DFT results

* Mn1 O5 Sc1 Ti1 (space group Pbam): r²SCAN+U density 4.36 g cm⁻³, energy relative to competing phases 76 meV/atom